Calculated properties

Formula	System	Theory	Remark	W 4f7/2 BE (vs. E<sub>F</sub>, one-point calibration to experiment) [eV]	XPS chemical shift of W 4f7/2 from the substrate component [eV]	W 4f7/2 core-level shift excluding final-state screening, relative to the same line of the substrate [eV]	Relaxation contribution to the W 4f7/2 chemical shift with respect to the substrate peak [eV]
adsorbate-free W (110) facet	surface W atom (bonded to H and 10 W, and to C of the adsorbate; level with the adsorbate-free surface's top heavy atom; one of 3 alike) beside the adsorbed product of the step C5H5* → C5H4* + H* (earlier: Cp is adsorbed alone), adsorption density 0.88 nm⁻²	r2SCAN ΔSCF on r2SCAN+rVV10 geometries	its lab check passed, but had no case like this; the product may have lower forms	31.16	-0.23	-0.03	-0.20